At the r2SCAN+rVV10 level, amorphous Si68Ca20B12 oxynitride with 60% N (remark: a learned potential made the glass) shows a mean nearest-neighbour bond distance of 1.905 Å and a ΔEf of -1.85 eV/atom.
According to r2SCAN+rVV10, Si–K–B–O glass (22.6 at.% Si, 12.1 at.% K, 5.6 at.% B and 59.7 at.% O) (remark: a learned potential made the glass) has a mean nearest-neighbour bond distance of 2.152 Å and a ΔEf of -2.77 eV/atom.
According to r2SCAN+rVV10, amorphous Si50K28Al16B6 oxide (remark: a learned potential made the glass) has a mean nearest-neighbour bond distance of 2.132 Å and a ΔEf of -2.88 eV/atom.